{"formula": "ionizing electron–W(CO)4(OH2) collision in the gas phase that yields the W(CO)4 cation, a neutral H2O fragment and 2 free electrons", "xc": "r²SCAN-D4//ωB97X-D3(BJ)", "remark": "not checked against measurements", "thermochemical threshold energy at 0 K [eV]": 9.54}
{"formula": "electron-induced dipolar dissociation of gaseous HCOCl into Cl⁻ and HCO⁺", "xc": "PBE0-D3(BJ)//ωB97X-D3(BJ)", "remark": "not checked against measurements", "thermochemical threshold energy at 0 K [eV]": 8.47}
{"formula": "gas-phase dissociative ionization e⁻ + ZnH(OEt) → Zn(OEt)⁺ + H + 2 e⁻", "xc": "ωB97M-V//ωB97X-D3(BJ)", "remark": "not checked against measurements", "thermochemical threshold energy at 0 K [eV]": 11.64}
{"formula": "gas-phase dissociative ionization e⁻ + AcOMe → CH3C(O)OCH2 + H⁺ + 2 e⁻", "case": "parent molecule: methyl acetate", "xc": "CCSD(T)//ωB97X-D3(BJ)", "remark": "a structure keeps a stray imaginary mode", "thermochemical threshold energy at 0 K [eV]": 17.81}
{"formula": "e + TiI2 → I + TiI+ + 2e (dissociative ionization, gas phase)", "xc": "ωB97M-V//ωB97X-D3(BJ)", "remark": "not checked against measurements; includes a large, rough spin-orbit shift", "thermochemical threshold energy at 0 K [eV]": 10.34}
{"formula": "e + GaF2Br → F + GaFBr+ + 2e (dissociative ionization, gas phase)", "xc": "r²SCAN-D4//ωB97X-D3(BJ)", "remark": "not checked against measurements", "thermochemical threshold energy at 0 K [eV]": 13.60}
{"formula": "gas-phase ion-pair formation e⁻ + ZnMe(SiMe3) → ZnMe⁻ + SiMe3⁺ + e⁻", "xc": "ωB97M-V//ωB97X-D3(BJ)", "remark": "not checked against measurements", "thermochemical threshold energy at 0 K [eV]": 8.21}
{"formula": "gas-phase dissociative electron attachment e⁻ + SiH3(NEt2) → SiH2(NEt2) + H⁻", "xc": "B2GP-PLYP-D3(BJ)//ωB97X-D3(BJ)", "remark": "not checked against measurements", "thermochemical threshold energy at 0 K [eV]": 3.17}
{"formula": "gas-phase dissociative electron attachment e⁻ + GeH3(OiPr) → GeH3⁻ + OiPr", "xc": "ωB97M-V//ωB97X-D3(BJ)", "remark": "not checked against measurements", "thermochemical threshold energy at 0 K [eV]": 2.07}
{"formula": "electron-induced dipolar dissociation of gaseous Si(O)H(OH) into O⁻ and SiH(OH)⁺", "xc": "CCSD(T)//ωB97X-D3(BJ)", "remark": "not checked against measurements", "thermochemical threshold energy at 0 K [eV]": 13.64}
{"formula": "the gas-phase dissociative electron attachment e⁻ + SiMe3(NiPr2) → SiMe3 + NiPr2⁻", "xc": "B2GP-PLYP-D3(BJ)//ωB97X-D3(BJ)", "remark": "not checked against measurements", "thermochemical threshold energy at 0 K [eV]": 3.18}
{"formula": "the gas-phase ion-pair formation e⁻ + MoMe → Mo⁺ + CH3⁻ + e⁻", "xc": "B2GP-PLYP-D3(BJ)//ωB97X-D3(BJ)", "remark": "not checked against measurements", "thermochemical threshold energy at 0 K [eV]": 9.12}
{"formula": "e + H2CN → N + CH2+ + 2e (dissociative ionization, gas phase)", "case": "parent molecule: methaniminyl radical", "xc": "B2GP-PLYP-D3(BJ)//ωB97X-D3(BJ)", "remark": "not checked against measurements", "thermochemical threshold energy at 0 K [eV]": 16.55}
{"formula": "gas-phase dissociative ionization e⁻ + HfF(NMe2)2 → Hf(NMe2)2 + F⁺ + 2 e⁻", "xc": "B2GP-PLYP-D3(BJ)//ωB97X-D3(BJ)", "remark": "not checked against measurements", "thermochemical threshold energy at 0 K [eV]": 24.09}
{"formula": "electron-induced dipolar dissociation of gaseous WOCl2 into Cl⁻ and WOCl⁺", "xc": "CCSD(T)//ωB97X-D3(BJ)", "remark": "not checked against measurements; some of this molecule's thresholds have a large triples correction; a ground state's spin is unsure", "thermochemical threshold energy at 0 K [eV]": 9.58}
{"formula": "the gas-phase dissociative ionization e⁻ + TiFCl3 → TiFCl2 + Cl⁺ + 2 e⁻", "xc": "PBE0-D3(BJ)//ωB97X-D3(BJ)", "remark": "not checked against measurements", "thermochemical threshold energy at 0 K [eV]": 16.81}
{"formula": "the gas-phase dissociative electron attachment e⁻ + TaMeCl2 → TaMeCl + Cl⁻", "xc": "PBE0-D3(BJ)//ωB97X-D3(BJ)", "remark": "not checked against measurements; a ground state's spin is unsure", "thermochemical threshold energy at 0 K [eV]": 1.56}
{"formula": "gas-phase dissociative electron attachment e⁻ + SiEt2Cl2 → SiEt2Cl + Cl⁻", "xc": "ωB97M-V//ωB97X-D3(BJ)", "remark": "not checked against measurements", "thermochemical threshold energy at 0 K [eV]": 1.47}
{"formula": "electron-impact ion-pair formation of Co⁺ and F⁻ from gas-phase CoF", "xc": "ωB97M-V//ωB97X-D3(BJ)", "remark": "not checked against measurements; a ground state's spin is unsure; spin-contaminated", "thermochemical threshold energy at 0 K [eV]": 8.78}
{"formula": "the gas-phase dissociative ionization e⁻ + GeH2 → GeH + H⁺ + 2 e⁻", "xc": "B2GP-PLYP-D3(BJ)//ωB97X-D3(BJ)", "remark": "not checked against measurements", "thermochemical threshold energy at 0 K [eV]": 16.41}
{"formula": "gas-phase dissociative electron attachment e⁻ + GaF3(NHMe2) → GaF2(NHMe2)⁻ (as loosely held pieces) + F", "xc": "r²SCAN-D4//ωB97X-D3(BJ)", "remark": "not checked against measurements", "thermochemical threshold energy at 0 K [eV]": 3.67}
{"formula": "gas-phase dissociative ionization e⁻ + C6H5Cl → Ph + Cl⁺ + 2 e⁻", "case": "parent molecule: chlorobenzene", "xc": "r²SCAN-D4//ωB97X-D3(BJ)", "thermochemical threshold energy at 0 K [eV]": 17.04}
{"formula": "the gas-phase dissociative ionization e⁻ + IrH(PF3)4 → IrH(PF3)3 + PF3⁺ + 2 e⁻", "xc": "B2GP-PLYP-D3(BJ)//ωB97X-D3(BJ)", "remark": "not checked against measurements", "thermochemical threshold energy at 0 K [eV]": 13.20}
{"formula": "dissociative ionization of gaseous ZnH(NH2) by electron impact to give ZnH + NH2⁺ + 2 e⁻", "xc": "B2GP-PLYP-D3(BJ)//ωB97X-D3(BJ)", "remark": "not checked against measurements", "thermochemical threshold energy at 0 K [eV]": 14.68}